DFT results

Formula; Space group; Method; Bulk modulus K [GPa]
Hf2RuRh; #225; DFT (PBEsol); 206
CsTaF3; #221; SevenNet-l3i5 (machine-learned potential); 75